{"compound": "amorphous In-Ga oxide (In:Ga = 1:1)", "system": "O atom (bonded to 4 In; 2.77 Å from the defect) at an O vacancy holding two H (charge +2; as one H on metal and a hydroxyl; the missing O was bonded to 1 In and 2 Ga; nearest metals Ga at 1.6 Å, In at 2.1 Å, Ga at 2.7 Å, Ga at 3.0 Å and In at 3.2 Å)", "method": "DFT-r2SCAN", "remark": "such values missed their lab check; a learned potential made the glass; the sign means little, as η is near 1", "quadrupole coupling C_Q of ¹⁷O [MHz]": 2.05, "field-gradient asymmetry η": 0.90}
{"compound": "amorphous InGaZnO4", "system": "O atom (bonded to 1 In and 2 Ga; 2.55 Å from the defect) at interstitial H (charge -1; as H on metal; nearest metals Ga at 1.6 Å, Zn at 1.8 Å, Ga at 2.9 Å, In at 3.0 Å and Ga at 3.2 Å)", "method": "LAK on r2SCAN geometries", "remark": "such values missed their lab check; a learned potential made the glass; usually not the lowest form at this charge", "quadrupole coupling C_Q of ¹⁷O [MHz]": 5.17}
{"compound": "amorphous In-Ga-Zn oxide (In:Ga:Zn = 2:1:2)", "system": "O atom (of a hydroxyl; neighbours Zn at 2.08 Å (which has 5 O), In at 2.29 Å (4 O); H at 0.967 Å; 0.97 Å from the defect) at interstitial H (charge -1; as a hydroxyl; nearest metals Zn at 2.5 Å, In at 2.7 Å, Ga at 2.7 Å, Ga at 2.9 Å and Ga at 3.0 Å)", "method": "LAK on r2SCAN geometries", "remark": "such values missed their lab check; a learned potential made the glass; it may ionize in a larger cell; metals trap two of the electrons, and in HSE06 such forms are almost never as stable as charge +1; includes a lasting rearrangement of the glass", "quadrupole coupling C_Q of ¹⁷O [MHz]": -7.31, "field-gradient asymmetry η": 0.26}
{"compound": "amorphous oxide of In and Ga in the atomic ratio 1:5", "system": "O atom (bonded to 1 In and 2 Ga; 3.21 Å from the defect) at an O vacancy holding one H (charge -1; as H on metal; the missing O was bonded to 1 In and 2 Ga; nearest metals Ga at 1.9 Å, In at 2.0 Å, Ga at 2.4 Å, Ga at 3.4 Å and Ga at 3.6 Å)", "method": "DFT-r2SCAN", "remark": "such values missed their lab check; a learned potential made the glass; metals trap two of the electrons, and in HSE06 such forms are almost never as stable as charge +1", "quadrupole coupling C_Q of ¹⁷O [MHz]": 5.61, "field-gradient asymmetry η": 0.14}
{"compound": "amorphous InGaZnO_x (In/Ga/Zn molar ratio 1/1/2)", "system": "O atom (bonded to 2 In and 2 Zn at 1.95 to 2.13 Å), no defects, quench #1", "method": "r2SCAN with semicore states", "remark": "such values missed their lab check; a learned potential made the glass", "quadrupole coupling C_Q of ¹⁷O [MHz]": 2.06}
{"compound": "amorphous InGaZnO_x (In/Ga/Zn molar ratio 3/1/2)", "system": "O atom (bonded to 1 In, 2 Ga and 1 Zn; 2.96 Å from the defect) at interstitial H (charge +1; as a hydroxyl; nearest metals Zn at 2.3 Å, Zn at 2.3 Å, Zn at 2.5 Å, In at 2.6 Å and In at 2.7 Å)", "method": "LAK on r2SCAN geometries", "remark": "such values missed their lab check; a learned potential made the glass", "quadrupole coupling C_Q of ¹⁷O [MHz]": 1.70}
{"compound": "amorphous InGaZnO_x (In/Ga/Zn molar ratio 2/1/1)", "system": "O atom (bonded to 2 In, 1 Ga and 1 Zn; to 2 In and 1 Ga without the defect; 2.13 Å from the defect) at an O vacancy (charge 0; the missing O was bonded to 3 In and 1 Ga; nearest metals In at 1.5 Å, In at 1.9 Å, Ga at 2.4 Å, In at 2.8 Å and Zn at 3.2 Å)", "method": "DFT-r2SCAN", "remark": "such values missed their lab check; a learned potential made the glass; includes a lasting rearrangement of the glass", "quadrupole coupling C_Q of ¹⁷O [MHz]": 4.23, "field-gradient asymmetry η": 0.36}
{"compound": "amorphous oxide of In and Ga in the atomic ratio 3:1", "system": "O atom (bonded to 3 In at 2.07 to 2.13 Å), no defects, quench #2", "method": "LAK on r2SCAN geometries", "remark": "such values missed their lab check; a learned potential made the glass", "quadrupole coupling C_Q of ¹⁷O [MHz]": 5.52}
{"compound": "amorphous InGaZnO_x (In/Ga/Zn molar ratio 1/3/2)", "system": "O atom (bonded to 2 Ga and 1 Zn at 1.81 to 1.97 Å), no defects, quench #7", "method": "DFT-r2SCAN", "remark": "such values missed their lab check; a learned potential made the glass", "quadrupole coupling C_Q of ¹⁷O [MHz]": 5.72, "field-gradient asymmetry η": 0.27}
{"compound": "amorphous Ga-Zn oxide (Ga:Zn = 1:1)", "system": "O atom (bonded to 2 Ga and 1 Zn; 2.62 Å from the defect) at an O vacancy holding one H (charge -1; as H on metal; the missing O was bonded to 2 Ga and 2 Zn; nearest metals Zn at 1.9 Å, Ga at 2.1 Å, Ga at 2.1 Å, Zn at 2.2 Å and Zn at 3.2 Å)", "method": "HSE06 on r2SCAN geometries", "remark": "such values missed their lab check; a learned potential made the glass; metals trap two of the electrons, and in HSE06 such forms are almost never as stable as charge +1", "quadrupole coupling C_Q of ¹⁷O [MHz]": 6.09}
{"compound": "amorphous In-Ga-Zn oxide (In:Ga:Zn = 1:3:6)", "system": "O atom (bonded to 1 In, 1 Ga and 2 Zn; 2.76 Å from the defect) at an O vacancy holding one H (charge +1; as H on metal; the missing O was bonded to 1 In, 1 Ga and 2 Zn; nearest metals Ga at 1.9 Å, Zn at 2.0 Å, Zn at 2.4 Å, In at 2.8 Å and Zn at 3.6 Å)", "method": "DFT-r2SCAN", "remark": "such values missed their lab check; a learned potential made the glass", "quadrupole coupling C_Q of ¹⁷O [MHz]": -2.36, "field-gradient asymmetry η": 0.42}
{"compound": "amorphous In-Ga-Zn oxide (In:Ga:Zn = 2:2:1)", "system": "O atom (neighbours In at 2.06 Å (which has 5 O), In at 2.07 Å (5 O), In at 2.09 Å (5 O); 2.73 Å from the defect) at interstitial H (charge -1; as H on metal; nearest metals Zn at 1.6 Å, In at 2.3 Å, In at 2.6 Å, Ga at 3.4 Å and In at 3.6 Å)", "method": "HSE06 on r2SCAN geometries", "remark": "such values missed their lab check; a learned potential made the glass; usually not the lowest form at this charge", "quadrupole coupling C_Q of ¹⁷O [MHz]": 6.42, "field-gradient asymmetry η": 0.24}
{"compound": "amorphous Ga-Zn oxide (Ga:Zn = 2:1)", "system": "O atom (bonded to 2 Ga and 2 Zn at 1.86 to 2.13 Å), defect-free, quenched sample 1", "method": "HSE06 on r2SCAN geometries", "remark": "such values missed their lab check; a learned potential made the glass", "quadrupole coupling C_Q of ¹⁷O [MHz]": -1.93}
{"compound": "amorphous InGaZnO_x (In/Ga/Zn molar ratio 4/1/1)", "system": "O atom (bonded to 3 In at 2.04 to 2.17 Å), no defects, quench #3", "method": "DFT-r2SCAN", "remark": "such values missed their lab check; a learned potential made the glass; the sign means little, as η is near 1", "quadrupole coupling C_Q of ¹⁷O [MHz]": -4.14, "field-gradient asymmetry η": 0.97}
{"compound": "glassy In2O3", "system": "O atom (bonded to 4 In; 2.82 Å from the defect) at interstitial H (charge -1; as a hydroxyl; nearest metals In at 2.6 Å, In at 2.7 Å, In at 2.8 Å, In at 2.9 Å and In at 2.9 Å)", "method": "HSE06 on r2SCAN geometries", "remark": "such values missed their lab check; a learned potential made the glass; it may ionize in a larger cell; metals trap two of the electrons, and in HSE06 such forms are almost never as stable as charge +1; includes a lasting rearrangement of the glass", "quadrupole coupling C_Q of ¹⁷O [MHz]": -1.76}
{"compound": "amorphous oxide of In and Ga in the atomic ratio 2:1", "system": "O atom (bonded to 3 In and 1 Ga; 3.29 Å from the defect) at interstitial H (charge -1; as a hydroxyl; nearest metals Ga at 2.3 Å, In at 2.6 Å, Ga at 2.7 Å, In at 3.0 Å and Ga at 3.5 Å)", "method": "DFT-r2SCAN", "remark": "such values missed their lab check; a learned potential made the glass; it may ionize in a larger cell; metals trap two of the electrons, and in HSE06 such forms are almost never as stable as charge +1; includes a lasting rearrangement of the glass", "quadrupole coupling C_Q of ¹⁷O [MHz]": 3.13, "field-gradient asymmetry η": 0.85}